Simulation summary

O vacancy decorated with 2 Cl atoms near the amorphous Al2O3/amorphous InGaZnO4 interface, 0.6 Å deep in a-Al2O3, measured from interface 1 | HSE (remark: one site in one model; a lower structure may be missing; not checked against measurements) | defect passivation energy, Cl2 molecule reference, mid-gap Fermi level of amorphous InGaZnO4 (negative = energy released) 1.41 eV | reaction energy of defect + 2 HCl → passivated defect + H2 (negative if exothermic), Fermi level at mid-gap of amorphous InGaZnO4 3.37 eV
V_O with added Cl near the a-SiO2/a-InGaZnO4 interface (model 2), 0.5 Å deep in a-InGaZnO4, measured from interface 1 | r²SCAN (remark: one site in one model; includes a wider rearrangement of the stack; a lower structure may be missing; not checked against measurements) | defect passivation energy, Cl2 molecule reference, mid-gap Fermi level of amorphous InGaZnO4 (negative = energy released) -1.85 eV | energy of reaction for passivation from HCl with 1/2 H2 given off, Fermi energy at midgap of amorphous InGaZnO4 (negative = exothermic) -0.88 eV
V_O–Cl complex near the a-Al2O3/bixbyite In2O3(001) interface, in the bixbyite In2O3 region, d = 4.7 Å from interface 1 | r²SCAN (remark: one site in one model; not checked against measurements) | ΔE_pass (vs. molecular Cl2, E_F at bixbyite In2O3 midgap, negative if exothermic) -0.61 eV | passivation reaction energy (negative if exothermic) from HCl, releasing 1/2 H2 (Fermi level at mid-gap of bixbyite In2O3) 0.35 eV